Computed values

* rock-salt germanium monoselenide (Fm-3m): r2SCAN meta-GGA shear modulus (Hill average) 49.08 GPa, Young's modulus (Hill average) 116.9 GPa, elastic constant C11 174.8 GPa, elastic constant C12 7.14 GPa, elastic constant C44 33.77 GPa, Poisson's ratio (Hill average) 0.191
* HfTiVN₃ (P-3m1): r2SCAN meta-GGA density 8.912 g/cm³, mean distance to the nearest neighbour 2.137 Å, lattice constant a 3.050 Å, lattice constant c 14.77 Å, mean distance from the V site to its 6 nearest neighbours 2.100 Å
* GeSi₅N₈ (R-3m), biaxially strained by -0.75% in the (0001) plane: DFT (PBEsol) volume 8 Å³/atom
* AlB7N4P4 (Pmm2): GFN1-xTB (tight binding) (remark: without LO-TO splitting) highest zone-center phonon frequency 1215 cm-1